DFT (r2SCAN) run on BaMnRuAs2 (space group I-4m2) (remark: metallic, and in good metals electrons carry most of the heat) finished: B/G = 1.86, longitudinal speed of sound = 4.23 km s⁻¹, S-wave velocity VS = 2.37 km s⁻¹, average acoustic velocity = 2.64 km s⁻¹, TD = 283 K, minimal lattice thermal conductivity (k_min) = 0.65 W/(m·K)
DFT (r2SCAN) run on Dy3Co2Ge4 (space group C2/m) (remark: metallic, and in good metals electrons carry most of the heat) finished: B/G = 1.64, longitudinal speed of sound = 4.52 km s⁻¹, S-wave velocity VS = 2.62 km s⁻¹, average acoustic velocity = 2.91 km s⁻¹, TD = 327 K, minimal lattice thermal conductivity (k_min) = 0.77 W/(m·K)
DFT (r2SCAN) run on TaMoB4 (space group Immm) (remark: metallic, and in good metals electrons carry most of the heat) finished: B/G = 1.72, longitudinal speed of sound = 7.52 km s⁻¹, S-wave velocity VS = 4.31 km s⁻¹, average acoustic velocity = 4.78 km s⁻¹, TD = 687 K, minimal lattice thermal conductivity (k_min) = 2.1 W/(m·K)
r²SCAN+U run on Mg2NiO3 (space group P-3m1) finished: B/G = 1.44, longitudinal speed of sound = 8.66 km s⁻¹, S-wave velocity VS = 5.20 km s⁻¹, average acoustic velocity = 5.75 km s⁻¹, TD = 816 K, minimal lattice thermal conductivity (k_min) = 2.4 W/(m·K)